Calculated properties

H-covered GaN(000-1), reaction SiH2Cl2(g) + H* → SiH2Cl* + HCl(g) (exchange with a surface group; the molecule's Cl atom bonds to the surface group's H atom, and the rest of the molecule stays on the surface) at a surface N atom, H on three top atoms in four, 1.05 nm² cell by r2SCAN+rVV10 (remark: the saddle covers only part of the step) -> QTAIM (Bader) charge of the reacting N atom at the transition state -1.53 e, QTAIM (Bader) charge of the reacting H atom at the transition state 0.43 e, QTAIM (Bader) charge of the reacting Si atom at the transition state 2.90 e, QTAIM (Bader) charge of the reacting Cl atom at the transition state -0.77 e
diamond-cubic Ge [Fd-3m], vacancy of Ge next to interstitial H, at the measured lattice, charge -2, spin 1/2, about Cs symmetry, nucleus: Ge with 4 Ge at 2.46 to 2.52 Å, 4.47 Å from the atom with the most spin, mean of 2 alike by r2SCAN on HSE06 geometries (remark: probably depends on the cell's size; sensitive to the k-mesh) -> net unpaired spin inside the atomic Voronoi polyhedron 0.014 electrons
gaseous TeBr(NH2), name: amidobromotellurium by binary-encounter-Bethe (BEB) theory on Hartree-Fock orbitals with an ωB97M-V threshold (remark: this method missed its lab check) -> peak total electron-impact ionisation cross-section 11.5 Å²
amorphous oxide with a metal composition of In:Ga:Zn = 3:2:1, O atom (bonded to 2 Ga and 2 Zn; 3.91 Å from the defect) at an O vacancy with one H 2.3 Å away (charge -1; as H on metal; the missing O was bonded to 2 In and 2 Ga; the metals nearest to the vacant site are In at 1.8 Å, Ga at 2.2 Å, In at 2.4 Å, Ga at 2.4 Å and In at 2.8 Å) by r²SCAN (remark: such values missed their lab check; a learned potential made the glass; metals trap two of the electrons, and in HSE06 such forms are almost never as stable as charge +1) -> nuclear quadrupole coupling constant C_Q of ¹⁷O 2.29 MHz, quadrupole asymmetry parameter η 0.43
single adatom of Pt at a step of type A (square microfacet) on Rh(111) by PBEsol (remark: the same calculation in r2SCAN+rVV10 missed its lab check on metal adatoms) -> atomic adsorption energy at the ascending step edge, relative to the free atom (negative if bound) -6.435 eV
the reaction TiBr4(g) + 2 SiHCl3(g) + 4 H2(g) → TiSi2(s) + 4 HBr(g) + 6 HCl(g) by ωB97M-V with measured sublimation enthalpies and rev-vdW-DF2's formation energy of the solid (remark: this method missed its lab check) -> heat of reaction at 298 K (ΔH) 6.50 eV
yttrium aluminum garnet (Y3Al5O12), Cr interstitial by DD-RSH-CAM (remark: a lower state may be missing; a further charge may be stable; this method missed its lab check) -> minimum stable charge state 0.00 e
Ti-substituted Pca2₁ Hf0.75Zr0.25O2, 3.12% of cation sites, stress-free, Hf23Zr8TiO64 SQS supercell, one configuration by LDA (remark: not checked against measurements) -> B_VRH 232 GPa, G_H 117 GPa
polar orthorhombic (Pca21) Hf0.5Zr0.5O2 with Ca on 6.25% of the cation sites and compensating vacancies on 3.12% of the O sites, (001) film at -2% biaxial strain, one quasi-random Hf15Zr15Ca2O62 cell, uniform polarization reversal with oxygen crossing the cation planes, through Pbcm by r²SCAN (remark: not checked against measurements) -> polarization switching barrier 134.3 meV per formula unit, energy difference between the reversed and initial states at fixed dopant positions 1.3 meV per formula unit, half the switched polarization along c 64.1 μC cm⁻²
a shorted capacitor of tetragonal (P4mm) PbTiO3 (001) on SrO-ended SrRuO3(001) and under Pt(001), 17 cation planes thick, ending in TiO2, cubic perovskite SrRuO3 and fcc Pt strained to fit the film, abrupt single-domain model, polarized away from the top interface, reached by spontaneous reversal from the opposite polarity, at the interface that the polarization points toward by r2SCAN+rVV10 (remark: not checked against measurements; the film reconstructed here) -> distance along the interface normal from the film's last cations to the 1st electrode layer 1.94 Å, corrugation of the electrode plane nearest the film 0.29 Å, QTAIM charge per unit area on the closer half of the electrode -0.17 e/nm², ⟨q_Bader⟩ of the film's outermost O atoms -1.29 e, Δz_max of the film's O beyond its outermost cations -0.20 Å
amorphous oxide with a metal composition of In:Ga:Zn = 2:3:1, In atom (bonded to 6 O at 2.16 to 2.29 Å), quenched, defect-free, sample ID 5 by r2SCAN with semicore states (remark: such values missed their lab check, which had only other elements; a learned potential made the glass) -> C_Q (e²qQ/h) of ¹¹⁵In 134 MHz
the gas-phase protolysis Hf(CH3O)3(OH) + H2O → Hf(CH3O)2(OH)2 + CH3OH by PBE0-D3(BJ)//ωB97X-D3(BJ) (remark: the same calculation in ωB97M-V missed its lab check on activation energies; the saddle lies below the separated products) -> enthalpy of activation at 298 K (singlet pathway, from separated reactants) -17.7 kJ mol⁻¹
reaction MoH(Cp)* → MoH* + (Cp)* on Mo(110) by harmonic transition-state theory on RPBE//rev-vdW-DF2 (remark: an adsorbate's ring lies on the surface, and has nearly left its metal) -> log10(k_1/s⁻¹), forward step, T = 200 °C 9.1, log10(k_1/s⁻¹), forward step, T = 300 °C 9.8, log10(k_1/s⁻¹), forward step, T = 400 °C 10.3
ordered Mg0.25Zn0.75Se [P-43m], La substituting for Mg, ordered phase of the alloy by r2SCAN with HSE06 band edges + a hydrogenic model with r2SCAN's band mass (remark: less sure for a partly filled d or f shell; the host's gap may be too narrow; this method missed its lab check) -> (+/0) charge transition level above the VBM 2.61 eV, (+/0) charge transition level below the CBM 0.03 eV
α-quartz GeO2 [P3121], Hf substituting for Ge complexed with N substituting for O, charge +1, spin 1, about C1 symmetry, nucleus: O with 1 Ge at 1.74 Å and 1 Hf at 1.92 Å, 2.76 Å from the atom with the most spin by HSE06 -> smallest-magnitude principal value of the ¹⁷O hyperfine tensor -2.71 MHz, ¹⁷O A-tensor eigenvalue of intermediate magnitude -3.03 MHz, ¹⁷O HFC principal value A_ii (greatest in magnitude) -12.7 MHz, A_iso^core(¹⁷O) 2.69 MHz
formation of solid tungsten from W(CH3)6(g) and 3 H2(g) with release of 6 CH4(g) by RPBE//rev-vdW-DF2 (remark: this method missed its lab check, putting depositions too far uphill) -> electronic energy of reaction -7.81 eV, ΔG_rxn (200 °C, each gas at 1 bar) -8.65 eV, ΔG_rxn (300 °C, each gas at 1 bar) -8.91 eV, ΔG_rxn (400 °C, each gas at 1 bar) -9.15 eV
dissociation of adsorbed SiH2Cl2 into adsorbed SiH2Cl and Cl on Br-covered, Si-terminated tetragonal WSi2(112) (6.4 Br nm⁻²), surface cell area 1.24 nm² by RPBE//rev-vdW-DF2 (remark: not checked against measurements; the surface itself rearranges; an adsorbed state may be short-lived; the layer rearranges into a higher form than its reference, and a lower one may exist; the layer has a lower arrangement that the search missed) -> ΔE_rxn (species adsorbed separately) 1.15 eV
α-cristobalite SiO2(101) surface with a single-silanol density of 4.9 nm⁻², reaction O-Ni(iPr-amd)* + N2H4 → O-Ni(NHNH2)* + HiPr-amd (co-reactant's ligand exchange; following O-H* + Ni(iPr-amd)2 → O-Ni(iPr-amd)* + HiPr-amd; the grafted Ni is bonded to one O and one OH of the surface; iPr-amd = N,N'-diisopropylacetamidinato), 1.63 nm² surface cell by HSE06-D3(BJ)//r2SCAN+rVV10 (remark: r2SCAN+rVV10 missed its lab check on barriers; a higher saddle may lie on the way; a spin crossing wasn't calculated; the path ends above the lowest product, and the step's own rise may be far lower; the reference surface isn't in its lowest form; the reference surface relaxed to a lower form; the surface rearranged as it relaxed) -> energetic span of the reaction path, desorption included (largest rise from any state to a later one) 2.57 eV
gas-phase protolysis Ti(CH3)2Cp2 + N2H4 → Ti(NH2NH)(CH3)2Cp + CpH by ωB97X-D3(BJ) -> activation entropy ΔS‡ at 298 K and 1 bar for the singlet pathway from isolated reactants -146.7 J/(mol K), ZPE contribution to ΔH‡ relative to the separated reactants on the singlet surface -17.7 kJ mol⁻¹
Si dangling bond backed by two C and one O near the interface of SiO2 on the (001) face of 3C-SiC, 0.8 Å into the 3C-SiC from interface 1, total charge 0, reaction: Si• + H2O → Si-OH + H by r2SCAN+rVV10 (remark: one path at one site in one model; the bonds that change differ from those named; the products have a lower arrangement; not checked against measurements) -> energy of the final state relative to the initial state 1.69 eV
adsorbate-free Pt (111) facet, C atom (in C2H5Al; bonded to 3 H and C) of reacted AlEt3 (split into C2H5Al (on Pt) and 2 × C2H5 (on Pt)), adsorbate coverage of 0.94 per nm² by PBEsol ΔSCF on r2SCAN+rVV10 geometries (remark: its lab check passed, but had no case like this; other products may be lower; a charge-transfer final state, so the main line may lie higher) -> BE(C 1s) relative to the Fermi edge with single-line experimental calibration 284.34 eV
near-interface As dangling bond back-bonded to three Ga atoms in HfO2/GaAs(110), 1.3 Å into the GaAs from interface 1, the upper (110) face of GaAs against HfO2, total charge +1, reaction: As-H + H in a bond of the channel → bare As + H2 by r²SCAN (remark: one path at one site in one model; the bonds that change differ from those named; the products have a lower arrangement; only H's modes are counted; not checked against measurements) -> zero-point energy of the transition state minus that of the reactant state, with hydrogen -0.119 eV, zero-point energy of the transition state minus that of the reactant state, with deuterium -0.084 eV, zero-point contribution to the barrier of the back reaction with hydrogen -0.132 eV, zero-point shift of the backward barrier, ²H -0.093 eV, zero-point energy of the products minus that of the reactants, with hydrogen 0.013 eV, difference in zero-point energy between products and reactants, with deuterium 0.009 eV
gaseous tBu-amd, name: the neutral radical of the N,N'-di-tert-butylacetamidinato ligand by binary-encounter-Bethe (BEB) theory on G0W0 levels//ωB97X-D3(BJ) (remark: not checked against measurements) -> ⟨σ_ion v⟩ for Maxwellian electrons at kT_e = 2 eV 6.9e-16 m³/s, ⟨σ_ion v⟩ for Maxwellian electrons at kT_e = 3 eV 5.9e-15 m³/s, ⟨σ_ion v⟩ for Maxwellian electrons at kT_e = 5 eV 4e-14 m³/s, ⟨σ_ion v⟩ for Maxwellian electrons at kT_e = 10 eV 2.2e-13 m³/s
Ba- and Nb-codoped o-HfO2 (Pca2₁), Ba at 6.25% and Nb at 12.5% of the cation sublattice, zero pressure, single Hf26Nb4Ba2O64 SQS realization, uniform (no nucleation or domain walls) switching via Pbcm with through-plane O displacement past the cations by r2SCAN+rVV10 (remark: not checked against measurements) -> polarization switching barrier 94.7 meV per formula unit, energy difference between the reversed and initial states at fixed dopant positions 1.9 meV per formula unit, half the switched polarization along c 64.1 μC cm⁻²
6-atom W cluster adsorbed on Si(111) whose top Si atoms each carry one CH3, lowest-lying isomer found, unreacted with the support by PBEsol (remark: the same calculation in r2SCAN+rVV10 missed its lab check; the intact adatom is only metastable; rests on an intact structure that is metastable against reacting with the surface) -> average adatom–adatom binding energy per atom of the cluster, isolated-adatom reference (positive = attractive) 5.21 eV, energy to remove one atom from the cluster as an isolated adatom 6.96 eV
bilayer of GaSe-type Ga2SeTe (Te-Ga-Ga-Se from the bottom) on ZrSe2 in AbC BccB stacking, stacking listed bottom to top, anions in uppercase, layers strained to a common in-plane lattice constant by LDA (remark: not checked against measurements; rough, as the gap is nearly or fully closed) -> energy relative to AbC AbbA stacking 25.35 meV per unit cell, vertical separation between the closest atomic planes of neighboring layers 3.157 Å, Δφ (electrostatic potential in vacuum, above minus below) 73.5 mV, ω_shear (rigid layers) 11.7 1/cm, interlayer breathing frequency ω_LB in the rigid-layer model 29.6 1/cm
amorphous oxide with a metal composition of In:Ga:Zn = 4:1:1, Zn atom (bonded to 4 O; 3.56 Å from the defect) at an O vacancy (charge 0; the missing O was bonded to 2 In, 1 Ga and 1 Zn; nearest metals Zn at 1.7 Å, Ga at 1.7 Å, In at 2.4 Å, In at 2.4 Å and Ga at 3.3 Å) by LAK on r2SCAN geometries (remark: such values missed their lab check; a learned potential made the glass) -> zinc-67 quadrupolar coupling C_Q -14.4 MHz
bimolecular gas-phase abstraction step NH2 + Nb(CH3)3Cl2 → NH3 + Nb(CH2)(CH3)2Cl2 by ωB97M-V//ωB97X-D3(BJ) (remark: this method missed its lab check on activation energies) -> Δ‡H at 298 K (doublet PES, referenced to separated reactants) 23.1 kJ mol⁻¹
surface reaction SiH3Cl* → SiH2Cl* + H* on CsCl-type RuSi (110), Ru/Si-terminated, carrying 13.4 O per nm² beforehand, surface cell area 0.97 nm² by harmonic transition-state theory on RPBE//rev-vdW-DF2 (remark: the layer has a lower arrangement that the search missed; the surface itself rearranges; counts from the reactant's rearranged layer; may include a further rebuilding of the surface; may be too fast, as any rise to the separated fragments isn't counted) -> log10 of the reactive sticking coefficient at 300 °C, neglecting site blocking by the layer -25.1
HfO2/Si(001), O atom (bonded to 1 B at 1.36 Å and 1 Si at 1.70 Å with an angle of 135°; bonded to the added B; 0.2 Å into the Si from the interface) at a Si dangling bond (backed by two Si and one O) with B in place of the Si (charge 0; 0.9 Å into the Si from the interface) in a stack by HSE06 ΔSCF (remark: atoms' shifts narrowly missed their lab check; one small model of the interface) -> O 1s BE shift vs. the same atom without the defect 0.38 eV
bare (111)-oriented Ir, band of the C-C stretch of CH2 bonded to C and Ir (one mode per cell) at the reacting site after the step Ru(EtCp)2 → C14H17Ru* + H* (Ru(EtCp)2 dissociates at a C-H bond of an ethyl's CH3), cell area 1.0 nm² by PBEsol (remark: such values missed their lab check in r2SCAN+rVV10; the product may have lower forms) -> harm. freq. 985 1/cm
one chlorine atom introduced into the amorphous Ru80P20 structure, in a single cell, at the most stable site, nearest Ru atoms at 2.34, 2.37, 2.40, 2.54, 2.62, 2.98 Å, bare DFT energy without ZPE by r²SCAN (remark: not checked against measurements; a site's energy may be too low, if the glass itself settled; a most stable site has a host atom moved to another place, and a lower one may have been missed; a learned potential made the glass) -> absorption energy per atom at the most stable site relative to Cl2 gas 1.49 eV